Simulation summary

Crystal; System; Theory; Remark; Atoms-in-molecules (AIM) charge on the Y undergoing attack [e]; Bader charge q(O) of the leaving atom [e]; net Bader charge on the reacting molecule's N [e]; Bader effective charge of the H atom that undergoes transfer [e]
a-Y2Si2O7; reaction Y-O + NH3 → Y-NH2 + H-O of one molecule with one Y-O bond, at one 2.26 Å bond picked for a low transition state and for a low product, with the attacked Y bonded to 8 O, and the leaving O to 1 Si and 2 Y at angles of 98° and 141° to the bond, in the product; r2SCAN+rVV10; "a learned potential made the glass; other bonds change too; the attacked bond doesn't fully break"; 2.29; -1.52; -1.52; 0.69